1. In7Te10 in R32, Bi substituting for Te (site 2 of 5), 1 in 20: r2SCAN a 15.33 Å, unit-cell edge length c 19.37 Å, average distance from the dopant site to its 2 nearest neighbors 2.918 Å, change in average atomic volume 1.696 %
2. La₂NiGeO₆ in C2/m, #12, Si-for-Ge substitution, substitution level 1/4: r2SCAN (remark: not the ground state) a 9.453 Å, b-axis length 5.440 Å, unit-cell edge length c 5.520 Å, average distance from the dopant site to its 6 nearest neighbors 1.809 Å, change in average atomic volume -1.332 %
3. 2H-barium nickel trioxide: mBJ theoretical maximum bandgap in the neighbourhood of the Fermi energy 2.712 eV, theoretical highest occupied to lowest unoccupied eigenvalue gap 2.712 eV
4. Sr2PtAuN in P4/mmm, neutral Sr vacancy, 30-atom cell, from the pure elements: PET-OMat-S (machine-learned potential) formation enthalpy 2.30 eV
5. Ba₃PbV₂O₈ in Amm2, #38: PBEsol theoretical electronic band gap 0.00 eV
6. ZrTiPd₂ in P4/mmm, #123: PBEsol bulk elastic modulus 156 GPa
7. LiBeAs in P6₃mc, #186, (11-20) slab, thickness t = 7.7 Å: HISS IP 4.49 eV
8. HfPdCuIn in F-43m, #216, Mn-for-Pd substitution, substitution level 1/8: r2SCAN DOS within ~0.4 eV of EF 0.428 states/eV per atom, spin polarisation of the electronic states near the Fermi level -16.31 %, net magnetic moment of the simulation cell (spin only) 3.186 μB, maximum site-projected spin moment 3.482 μB
9. HfPd₃Ga₂ in P-3m1, #164, Li-for-Pd substitution (next to 7 Ga, 1 Hf and 6 Pd), substitution level 1/18: HSE06 DOS within ~0.4 eV of EF 0.346 states/eV per atom
10. LaCuIn in P-62m, #189, (10-10) slab, thickness t = 19.3 Å: r2SCAN electron work function 2.79 eV
11. BaAg₂SiSe₂Te₂ in C2, #5, (100) slab, thickness t = 11.0 Å: HSE06 (remark: doubtful: the cells may differ in a second way, such as a distortion that only some of them made, so their differences needn't come from the stated change) IP 5.56 eV
12. Ba₄PtAg₂ in C2/m, #12: r²SCAN+D3(BJ)-ATM theoretical electronic band gap 0.00 eV
13. RuIr₇ in Fm-3m, #225: HSE06 DOS within ~0.4 eV of EF 0.739 states/eV per atom
14. Ti₄Co in I4/m, #87, (100) slab, thickness t = 7.0 Å: BEEF-vdW theoretical electronic band gap 0.00 eV
15. Ti₆CSb₂ in P-62m, #189, neutral Sb vacancy, relative to the pure elements, supercell of 27 atoms: PBEsol formation enthalpy 3.45 eV
16. Ti₆V₆Mn₂Cu in Fmmm, #69: PBEsol DOS within ~0.4 eV of EF 1.260 states/eV per atom, isotropic shear modulus μ (Hill approximation) 49.36 GPa, E_VRH 134.5 GPa, ω_max(Γ) of the simulation cell 287.9 cm-1, formation energy referenced to the I4/mmm phases of Ti₂V₂Mn and Ti₂V₂Cu 2.931 meV atom⁻¹, VRH Poisson's ratio 0.363